Crystal  Symmetry  System  Theory  Remark  Result
2H-aluminum nitride  -  Zr_Al-Ca_Al, charge +1, spin 1/2, about C1 symmetry, nucleus: N with 4 Al at 1.85 to 1.91 Å, 2.78 Å from the atom with the most spin  r2SCAN on HSE06 geometries  in a test radical the isotropic part was over 25% off the all-electron value  isotropic ¹⁴N hyperfine coupling a 4.25 MHz; axial ¹⁴N hyperfine coupling b (A∥ = a + 2b) 3.31 MHz
perovskite SrTiO3:Ba,Hf (2 Ba_Sr + 2 Hf_Ti per 8 f.u.)  -  one SQS realization, cell and ions fully relaxed at 0 GPa, Cc, axes apc ≤ bpc ≤ cpc  LDA  the same calculation in r2SCAN+rVV10 missed its lab check; the cell is polar, so this may be a frozen ferroelectric's response; omits the quantum motion that keeps real SrTiO3 non-polar  soft-mode frequency along a 95 cm-1; soft-mode frequency along b 95 cm-1; soft-mode frequency along c 86 cm-1; soft-mode share of the ionic permittivity along a 0.09; soft-mode share of the ionic permittivity along b 0.09; soft-mode share of the ionic permittivity along c 0.11
IrAl  Pm-3m  I migration by the interstitial mechanism  r2SCAN  not checked against measurements; the real crystal is probably full of vacancies, unlike this ideal one; the small cell strains the interstitial, raising its energy; the small cell strains the saddle, raising its energy  migration barrier for diffusion in three dimensions (without zero-point energy) 1.25 eV; migration barrier for diffusion in three dimensions (with zero-point energy) 1.25 eV
surface reaction AlHI2* → AlI2* + H* over θ-CuAl2(101) (Al/Cu termination)  -  -  harmonic transition-state theory on RPBE//rev-vdW-DF2  -  log10 of the forward rate constant in s⁻¹ (200 °C) 11.0; log10 of the forward rate constant in s⁻¹ (300 °C) 11.3; log10 of the forward rate constant in s⁻¹ (400 °C) 11.5; log10 of the backward rate constant in s⁻¹ (300 °C, per site at unit coverages) 9.5; log10 of the reaction probability per collision from the gas (300 °C) 0.0